Simulation summary

DFT-HSE06 predicts that ZrVSe4 (Pc) (-3.6% (001) biaxial strain, out-of-plane dimension fixed) has a net magnetic moment of 0.17 μB per atom.
PBE+U predicts that Eu3Au3Sb4 (I-43d) has a net magnetic moment of 0.00 μB per atom.
PBE+U predicts that Sr3Ni2MoO9 (P6_3/mmc) has a net magnetic moment of 0.13 μB per atom.
DFT-PBE predicts that Mn2SbPb (P-6m2) (biaxially strained by +1% in the (0001) plane) has a net magnetic moment of 1.63 μB per atom.
DFT-PBE predicts that LuRu5 (P6/mmm) (remark: doubtful) has a net magnetic moment of 0.28 μB per atom.
DFT-r2SCAN gives Mn5O8 (C2/m) a net magnetic moment of 0.08 μB per atom.
DFT (LDA) predicts that CoNiSn2 (Pmm2) (+2.4% [100] uniaxial strain) has a net magnetic moment of 0.06 μB per atom.
As measured, unstrained CoFe (Pm-3m) has a saturation moment per atom of 2.42 μB (ordered alloy). DFT-PBEsol predicts that CoFe (R-3m) (-0.75% uniaxial strain along [0001]) has a net magnetic moment of 2.01 μB per atom.